Simulation summary

DFT (PBE) gives a (100)-oriented surface of SrAuSi3 [I4mm] (6.7 Å thin film) a calculated energy band gap of 0.00 eV. Experiment gives bulk SrAuSi3 (BaNiSn3 type, I4mm) a band gap of 0 eV (a metal, no gap).